crystal	space group	system	theory	remark	result
PZT 25/75	I4mm, #107	-	r2SCAN	signs depend on the cell's orientation	SHG tensor component d31 15.7 pm/V; SHG tensor component d33 -0.61 pm/V
wurtzite beryllium monosulfide	P6_3mc, #186	-	r2SCAN	-	Frohlich constant for electrons 0.498; electron polaron stabilization energy 42 meV; m*_pol (electron) 0.46 m₀; Fröhlich α (holes) 0.705; hole polaron binding energy 59 meV; hole polaron effective mass 1.1 m₀
LaAgSb2	P4/nmm, #129	-	PBEsol with spin–orbit coupling	-	resistivity at 300 K with current parallel to a 20 micro-ohm cm; resistivity parallel to c at 300 K 160 micro-ohm cm
Cu3NbTe2S2	Cmm2, #35	-	r2SCAN	signs depend on the cell's orientation	SHG tensor component d31 28.6 pm/V; SHG tensor component d33 -24.1 pm/V; SHG tensor component d32 -6.93 pm/V
YAlGeO5	Pbam, #55	holes	r2SCAN with spin–orbit coupling	The holes are so heavy that they may hop rather than move in bands, which the calculation assumes	Seebeck coefficient S at T = 600 K and doping concentration 1e+18 cm⁻³ 825 μV/K; Seebeck coefficient S at T = 600 K and doping concentration 1e+19 cm⁻³ 627 μV/K; Seebeck coefficient S at T = 600 K and doping concentration 1e+20 cm⁻³ 428 μV/K; Seebeck coefficient S at T = 600 K and doping concentration 1e+21 cm⁻³ 228 μV/K
Y6SeO12	R-3, #148	300 K	r2SCAN	-	median mean free path of heat-carrying phonons 43 nm; median speed of heat-carrying phonons 3.5 km s⁻¹; median relaxation time of heat-carrying phonons 12 ps
tetragonal diplatinum silicide	-	-	r2SCAN	-	maximum phonon energy 54 meV
Rb2Zn3O4	C2/c, #15	300 K	r2SCAN	-	κ_L ∥ a (within one 100 nm grain) 1.6 W/mK; lattice thermal conductivity along the b axis within a single 100 nm grain 1.6 W/mK; intragranular κ_lat along the c axis (grain size 100 nm) 2.3 W/mK
Ba2Sb2O2Se3	C2/m, #12	-	r2SCAN+rVV10	has imaginary modes; without LO-TO splitting	ω_max(Γ) 618 cm⁻¹
Ba4AgSb3O12	Im-3m, #229	300 K	r2SCAN	-	lattice contribution to the thermal conductivity 1.6 W/mK; isotopically pure lattice thermal conductivity 1.7 W/mK; lattice thermal conductivity κ_L for 100 nm grains 1.5 W/mK; lattice thermal diffusivity α_L 0.69 mm²/s; C_V 2.37 MJ/(m³ K); heat-capacity-weighted relative anharmonic linewidth (% of phonon frequency) 5.9
orthorhombic silicon diarsenide	-	-	HSE06 with spin–orbit coupling	-	σ/τ (undoped, 900 K) 0.00077 ×10¹⁸ per Ω m s
In2SeS	P3m1	-	r2SCAN+rVV10	-	E above hull 159 meV per atom; cohesive energy of the solid 3.29 eV per atom; theoretical density 4.39 g/cm3
Al2CO	I-42d	-	r2SCAN	-	strongest IR peak position 476 cm⁻¹; IR intensity of the most intense mode 1211 km/mol; total infrared intensity 4301 km/mol; maximum polar-mode LO frequency ω_LO 944 cm⁻¹
Mg7SiN6	Ibam, #72	-	r2SCAN	-	rms displacement u_rms of N along [100] at T = 298 K 0.067 Å; √⟨u_b²⟩ of N at 298 K 0.071 Å; u_rms of N along c at 298 K 0.081 Å
La3NbO7	C222_1, #20	-	r2SCAN	-	E_form -3.57 eV per atom
rock-salt calcium polonide	-	holes	r2SCAN with spin–orbit coupling	The undoped crystal's own electrons and holes change the coefficient by 10 μV/K or more up to 10¹⁸ per cm³ at 900 K, and the second set's often at heavier doping and lower temperature too. Those values hang on the gap, and on giving electrons and holes the same relaxation time. r2SCAN usually makes a gap too narrow. HSE06 gives these bands a gap of 1.21 eV	Seebeck coefficient S at T = 600 K and doping concentration 1e+18 cm⁻³ 493 μV/K; Seebeck coefficient S at T = 600 K and doping concentration 1e+19 cm⁻³ 298 μV/K; Seebeck coefficient S at T = 600 K and doping concentration 1e+20 cm⁻³ 126 μV/K